{"formula": "dissociation of [Rh(OH)2(H2O)4]⁺ into [Rh(OH)3(H2O)3] and H⁺ in aqueous solution", "xc": "DLPNO-CCSD(T)/CBS//B3LYP-D4 plus ωB97M-V/SMD solvation with no outer waters and a literature proton hydration energy", "remark": "the same calculation in ωB97M-V/SMD missed its lab check; the method's mean absolute error on like measurements is 4.4 log units", "acid dissociation constant (pKa) at 25 °C": 6.6}
{"formula": "acid dissociation [W(OH)4(H2O)2] ⇌ [W(OH)5(H2O)]⁻ + H⁺ in water", "xc": "r²SCAN-D4/SMD//B3LYP-D4 with 12 explicit outer waters", "remark": "the same calculation in ωB97M-V/SMD missed its lab check; the method's mean absolute error on like measurements is 2.6 log units", "acid dissociation constant (pKa) at 25 °C": 6.1}
{"formula": "the aqueous equilibrium [Pb(C2H3N3)(H2O)5]²⁺ ⇌ [Pb(C2H2N3)(H2O)3]⁺ + 2 H2O + H⁺", "case": "ligand, in any protonation state: 1,2,4-triazole", "xc": "PBE0-D3(BJ)/SMD//B3LYP-D4 with no outer waters and a literature proton hydration energy", "remark": "the same calculation in ωB97M-V/SMD missed its lab check; the method's mean absolute error on like measurements is 4.1 log units", "acid dissociation constant (pKa) at 25 °C": 4.4}
{"formula": "equilibrium [SbF2(OH)2]⁻(aq) + H2O ⇌ [SbF2(OH)3]²⁻(aq) + H⁺(aq)", "xc": "r²SCAN-D4/SMD//B3LYP-D4 with 12 explicit outer waters", "remark": "the same calculation in ωB97M-V/SMD missed its lab check; the method's mean absolute error on like measurements is 2.6 log units; a species often fell apart among outer waters", "acid dissociation constant (pKa) at 25 °C": 10.2}
{"formula": "the aqueous equilibrium [TaO(OH)4(H2O)]⁻ ⇌ [TaO(OH)5]²⁻ + H⁺", "xc": "PBE0-D3(BJ)/SMD//B3LYP-D4 with no outer waters and a literature proton hydration energy", "remark": "the same calculation in ωB97M-V/SMD missed its lab check; the method's mean absolute error on like measurements is 4.1 log units", "acid dissociation constant (pKa) at 25 °C": 16.4}
{"formula": "aqueous deprotonation reaction [VO(H3SiO4)(OH)(H2O)3]⁺ → [VO(H3SiO4)(OH)2] + H⁺ + 2 H2O", "case": "ligand, in any protonation state: silicate", "xc": "DLPNO-CCSD(T)/CBS//B3LYP-D4 plus ωB97M-V/SMD solvation with no outer waters and a literature proton hydration energy", "remark": "the same calculation in ωB97M-V/SMD missed its lab check; the method's mean absolute error on like measurements is 4.4 log units", "acid dissociation constant (pKa) at 25 °C": -7.2}
{"formula": "the aqueous equilibrium [In(C6H5O2)(H2O)5]²⁺ ⇌ [In(C6H4O2)(H2O)4]⁺ + H2O + H⁺", "case": "ligand, in any protonation state: catecholate", "xc": "ωB97M-V/C-PCM//B3LYP-D4 with no outer waters and a literature proton hydration energy", "remark": "the same calculation in ωB97M-V/SMD missed its lab check", "acid dissociation constant (pKa) at 25 °C": -7.9}
{"formula": "the aqueous equilibrium [Si(C6H4O2)2(OH)]⁻ + H2O ⇌ [Si(C6H4O2)2(OH)2]²⁻ + H⁺", "case": "ligand, in any protonation state: catecholate", "xc": "PBE0-D3(BJ)/SMD//B3LYP-D4 with 12 explicit outer waters", "remark": "the same calculation in ωB97M-V/SMD missed its lab check; the method's mean absolute error on like measurements is 2.2 log units", "acid dissociation constant (pKa) at 25 °C": 6.7}
{"formula": "H⁺ release from [Fe(NH3)2(H2O)4]³⁺ to form [Fe(NH3)2(OH)(H2O)3]²⁺ in aqueous solution", "xc": "r²SCAN-D4/SMD//B3LYP-D4 with no outer waters and a literature proton hydration energy", "remark": "the same calculation in ωB97M-V/SMD missed its lab check; the method's mean absolute error on like measurements is 4.0 log units", "acid dissociation constant (pKa) at 25 °C": -6.8}
{"formula": "loss of H⁺ from [TeO2(OH)(H2O)]⁻ to give [TeO2(OH)2]²⁻ in aqueous solution", "xc": "ωB97M-V/SMD//B3LYP-D4 with 12 explicit outer waters", "remark": "this method missed its lab check; the method's mean absolute error on like measurements is 1.6 log units", "acid dissociation constant (pKa) at 25 °C": 12.5, "standard reaction Gibbs energy at 25 °C [kJ mol⁻¹]": 71.3}
{"formula": "reaction [Ga(C3H3O4)(H2O)5]²⁺ ⇌ [Ga(C3H2O4)(H2O)4]⁺ + H2O + H⁺ in aqueous solution", "case": "ligand, in any protonation state: malonate", "xc": "ωB97M-V/SMD//B3LYP-D4 with no outer waters and a literature proton hydration energy", "remark": "this method missed its lab check; the method's mean absolute error on like measurements is 4.1 log units", "acid dissociation constant (pKa) at 25 °C": -5.4, "standard reaction Gibbs energy at 25 °C [kJ mol⁻¹]": -31.1}
{"formula": "the aqueous equilibrium [VO(OH)(H2O)4]²⁺ ⇌ [VO2(H2O)4]⁺ + H⁺", "xc": "ωB97M-V/SMD//B3LYP-D4 with 12 explicit outer waters", "remark": "this method missed its lab check; the method's mean absolute error on like measurements is 1.6 log units", "acid dissociation constant (pKa) at 25 °C": -3.2, "standard reaction Gibbs energy at 25 °C [kJ mol⁻¹]": -18.0}
{"formula": "the aqueous equilibrium [Ru(C5H7O2)(H2O)4]²⁺ ⇌ [Ru(C5H7O2)(OH)(H2O)3]⁺ + H⁺", "case": "ligand, in any protonation state: acetylacetonate", "xc": "ωB97M-V/C-PCM//B3LYP-D4 with no outer waters and a literature proton hydration energy", "remark": "the same calculation in ωB97M-V/SMD missed its lab check", "acid dissociation constant (pKa) at 25 °C": -3.7}
{"formula": "dissociation of [VO(O2)(H2O)4]⁺ into [VO(O2)(OH)(H2O)3] and H⁺ in aqueous solution", "case": "ligand, in any protonation state: peroxide", "xc": "PBE0-D3(BJ)/SMD//B3LYP-D4 with no outer waters and a literature proton hydration energy", "remark": "the same calculation in ωB97M-V/SMD missed its lab check; the method's mean absolute error on like measurements is 4.1 log units", "acid dissociation constant (pKa) at 25 °C": 2.6}
{"formula": "reaction [Fe(C6H6O7)(H2O)4]⁺ ⇌ [Fe(C6H5O7)(H2O)3] + H2O + H⁺ in aqueous solution", "case": "ligand, in any protonation state: citrate", "xc": "r²SCAN-D4/SMD//B3LYP-D4 with no outer waters and a literature proton hydration energy", "remark": "the same calculation in ωB97M-V/SMD missed its lab check; the method's mean absolute error on like measurements is 4.0 log units", "acid dissociation constant (pKa) at 25 °C": -2.0}
{"formula": "acid dissociation [WO2(C2H4O2)(OH)2(H2O)] ⇌ [WO2(C2H3O2)(OH)2(H2O)]⁻ + H⁺ in water", "case": "ligand, in any protonation state: acetate", "xc": "LC-ωPBE-D3(BJ)/SMD//B3LYP-D4 with no outer waters and a literature proton hydration energy", "remark": "the same calculation in ωB97M-V/SMD missed its lab check; the method's mean absolute error on like measurements is 4.1 log units", "acid dissociation constant (pKa) at 25 °C": 2.5}
{"formula": "loss of H⁺ from [Co(C6H5O7)(H2O)3]⁻ to give [Co(C6H5O7)(OH)(H2O)2]²⁻ in aqueous solution", "case": "ligand, in any protonation state: citrate", "xc": "ωB97M-V/SMD//B3LYP-D4 with 12 explicit outer waters", "remark": "this method missed its lab check; the method's mean absolute error on like measurements is 1.6 log units", "acid dissociation constant (pKa) at 25 °C": 12.6, "standard reaction Gibbs energy at 25 °C [kJ mol⁻¹]": 71.7}
{"formula": "the aqueous equilibrium [Ir(OH)(H2O)5]²⁺ ⇌ [Ir(OH)2(H2O)4]⁺ + H⁺", "xc": "ωB97M-V/SMD//B3LYP-D4 with 12 explicit outer waters", "remark": "this method missed its lab check; the method's mean absolute error on like measurements is 1.6 log units", "acid dissociation constant (pKa) at 25 °C": 3.7, "standard reaction Gibbs energy at 25 °C [kJ mol⁻¹]": 21.4}
{"formula": "aqueous-phase deprotonation reaction [TiO(H3PO4)(H2O)4]²⁺ → [TiO(H2PO4)(H2O)4]⁺ + H⁺", "case": "ligand, in any protonation state: phosphate", "xc": "PBE0-D3(BJ)/SMD//B3LYP-D4 with 12 explicit outer waters", "remark": "the same calculation in ωB97M-V/SMD missed its lab check; the method's mean absolute error on like measurements is 2.2 log units", "acid dissociation constant (pKa) at 25 °C": -1.6}
{"formula": "loss of H⁺ from [VOF4(H2O)]⁻ to give [VOF4(OH)]²⁻ in aqueous solution", "xc": "DLPNO-CCSD(T)/CBS//B3LYP-D4 plus ωB97M-V/SMD solvation with no outer waters and a literature proton hydration energy", "remark": "the same calculation in ωB97M-V/SMD missed its lab check; the method's mean absolute error on like measurements is 4.4 log units; a large T1 diagnostic", "acid dissociation constant (pKa) at 25 °C": 13.9}
{"formula": "acid dissociation [Ni(C2O4)(H2O)4] ⇌ [Ni(C2O4)(OH)(H2O)3]⁻ + H⁺ in water", "case": "ligand, in any protonation state: oxalate", "xc": "LC-ωPBE-D3(BJ)/SMD//B3LYP-D4 with no outer waters and a literature proton hydration energy", "remark": "the same calculation in ωB97M-V/SMD missed its lab check; the method's mean absolute error on like measurements is 4.1 log units", "acid dissociation constant (pKa) at 25 °C": 14.4}
{"formula": "acid dissociation [MnO2(OH)2] ⇌ [MnO3(OH)]⁻ + H⁺ in water", "xc": "r²SCAN-D4/SMD//B3LYP-D4 with 12 explicit outer waters", "remark": "the same calculation in ωB97M-V/SMD missed its lab check; the method's mean absolute error on like measurements is 2.6 log units; a relaxation didn't converge", "acid dissociation constant (pKa) at 25 °C": 0.9}
{"formula": "reaction [Ca(NH3)(H2O)7]²⁺ ⇌ [Ca(NH3)(OH)(H2O)5]⁺ + H2O + H⁺ in aqueous solution", "xc": "PBE0-D3(BJ)/SMD//B3LYP-D4 with 12 explicit outer waters", "remark": "the same calculation in ωB97M-V/SMD missed its lab check; the method's mean absolute error on like measurements is 2.2 log units", "acid dissociation constant (pKa) at 25 °C": 9.1}
{"formula": "acid dissociation [Cu(C2HO4)(H2O)2] ⇌ [Cu(C2O4)(H2O)]⁻ + H2O + H⁺ in aqueous solution", "case": "ligand, in any protonation state: oxalate", "xc": "PBE0-D3(BJ)/SMD//B3LYP-D4 with 12 explicit outer waters", "remark": "the same calculation in ωB97M-V/SMD missed its lab check; the method's mean absolute error on like measurements is 2.2 log units", "acid dissociation constant (pKa) at 25 °C": 0.7}
{"formula": "loss of H⁺ from [PtCl3(H2O)]⁻ to give [PtCl3(OH)]²⁻ in aqueous solution", "xc": "ωB97M-V/SMD//B3LYP-D4 with 12 explicit outer waters plus a DLPNO-CCSD(T) correction found without them", "remark": "the same calculation in ωB97M-V/SMD missed its lab check; the method's mean absolute error on like measurements is 1.9 log units", "acid dissociation constant (pKa) at 25 °C": 10.4}
{"formula": "acid dissociation [LaF3(H2O)5] ⇌ [LaF3(OH)(H2O)3]⁻ + H2O + H⁺ in aqueous solution", "xc": "r²SCAN-D4/SMD//B3LYP-D4 with 12 explicit outer waters", "remark": "the same calculation in ωB97M-V/SMD missed its lab check; the method's mean absolute error on like measurements is 2.6 log units", "acid dissociation constant (pKa) at 25 °C": 11.5}
{"formula": "the aqueous equilibrium [Ru(C2H3O2)(H2O)5]²⁺ ⇌ [Ru(C2H3O2)(OH)(H2O)4]⁺ + H⁺", "case": "ligand, in any protonation state: acetate", "xc": "ωB97M-V/C-PCM//B3LYP-D4 with no outer waters and a literature proton hydration energy", "remark": "the same calculation in ωB97M-V/SMD missed its lab check; a structure keeps a stray imaginary mode", "acid dissociation constant (pKa) at 25 °C": -8.9}
{"formula": "aqueous equilibrium [LaF5]²⁻ + H2O ⇌ [LaF5(OH)]³⁻ + H⁺", "xc": "ωB97M-V/C-PCM//B3LYP-D4 with no outer waters and a literature proton hydration energy", "remark": "the same calculation in ωB97M-V/SMD missed its lab check", "acid dissociation constant (pKa) at 25 °C": 16.1}
{"formula": "the aqueous equilibrium [YF3(H2O)4] + H2O ⇌ [YF3(OH)(H2O)4]⁻ + H⁺", "xc": "ωB97M-V/SMD//B3LYP-D4 with 12 explicit outer waters", "remark": "this method missed its lab check; the method's mean absolute error on like measurements is 1.6 log units", "acid dissociation constant (pKa) at 25 °C": 10.7, "standard reaction Gibbs energy at 25 °C [kJ mol⁻¹]": 60.9}
{"formula": "equilibrium [GeF(OH)4]⁻(aq) + H2O ⇌ [GeF(OH)5]²⁻(aq) + H⁺(aq)", "xc": "ωB97M-V/SMD//B3LYP-D4 with 12 explicit outer waters plus a DLPNO-CCSD(T) correction found without them", "remark": "the same calculation in ωB97M-V/SMD missed its lab check; the method's mean absolute error on like measurements is 1.9 log units", "acid dissociation constant (pKa) at 25 °C": 14.4}
{"formula": "aqueous-phase deprotonation reaction [Ru(C3H3O4)(H2O)4]²⁺ → [Ru(C3H2O4)(H2O)4]⁺ + H⁺", "case": "ligand, in any protonation state: malonate", "xc": "ωB97M-V/SMD//B3LYP-D4 with 12 explicit outer waters", "remark": "this method missed its lab check; the method's mean absolute error on like measurements is 1.6 log units", "acid dissociation constant (pKa) at 25 °C": -3.3, "standard reaction Gibbs energy at 25 °C [kJ mol⁻¹]": -18.6}
{"formula": "the aqueous equilibrium [Si(C2H3O2)2(OH)2] + H2O ⇌ [Si(C2H3O2)2(OH)3]⁻ + H⁺", "case": "ligand, in any protonation state: acetate", "xc": "ωB97M-V/SMD//B3LYP-D4 with no outer waters and a literature proton hydration energy", "remark": "this method missed its lab check; the method's mean absolute error on like measurements is 4.1 log units", "acid dissociation constant (pKa) at 25 °C": 1.9, "standard reaction Gibbs energy at 25 °C [kJ mol⁻¹]": 10.8}